Simulation summary

Li3CrMnP2 [Pmm2], transition: Curie by r2SCAN linear response → Weiss constant θ from linear-response Jij -2757 K
MgTi2I6 [R-3m] by r2SCAN+rVV10 → formation enthalpy -1.0 eV per atom
CuSeO4 [P21/m] by r2SCAN+rVV10 → formation enthalpy -0.7 eV per atom; vs observed: CuSeO4 (phase not stated): formation enthalpy -114.36 kcal/mol (298 K)
Na2Ba2ZrO5 [P4/mmm] by HSE06 → calculated minimum direct band gap 4.26 eV
α-CaAlF5 [C2/c] by r2SCAN → mass per unit volume 2.95 g/cm3, decomposition energy ΔEd (compound minus competing phases) 4 meV/atom, cohesive energy per atom 5.46 eV per atom
CeEuAl2O6 [Fm-3m] by PBE → formation enthalpy -3.1 eV per atom
LiCoScF6 [P312] by r2SCAN+U → atomic volume 11 Å³ per atom
NdOs2P2 [I4/mmm] by r2SCAN (remark: 4f moments left out) → total magnetic moment per atom 0.0 μB/atom
CoF4 [P3] by r2SCAN+U → formation enthalpy -1.7 eV per atom
NaLiS [P-43m], metal: Na by r2SCAN+rVV10 → lower limit of the electrochemical stability window vs. Na 0.00 V, theoretical Na capacity of the first reduction plateau 0 mAh/g, oxidative stability limit versus sodium 1.89 V, gravimetric capacity from sodium released in the initial oxidation step 216 mAh/g
CsNdZnTe3 [Cmcm] by r2SCAN+rVV10 (remark: 4f moments left out) → total magnetic moment per atom 0.0 μB/atom
cubic TiF3 by r2SCAN → formation enthalpy -3.6 eV per atom; vs observed: TiF3 (R-3c): formation enthalpy -1436.2 kJ/mol, or -3.7213 eV/atom (298 K)
PbZnIn2Se4 [I222] by r2SCAN+rVV10 → mass per unit volume 6.85 g/cm3, cohesive energy per atom 3.19 eV per atom, Fermi-level density of states 0.036 per eV per atom
Ba7Ru4O15Br2 [R-3m] by r2SCAN → mass per unit volume 5.67 g/cm3, decomposition energy ΔEd (compound minus competing phases) -4 meV/atom, cohesive energy per atom 5.27 eV per atom, Fermi-level density of states 0.08 per eV per atom
Ni3Cu [R-3m] by r2SCAN → mass per unit volume 9.27 g/cm3, decomposition energy ΔEd (compound minus competing phases) 14 meV/atom, cohesive energy per atom 4.45 eV per atom, Fermi-level density of states 0.97 per eV per atom
Na3Ni3PtO8 [C2/m] by HSE06 → bandgap calculated with the HSE06 hybrid functional 1.58 eV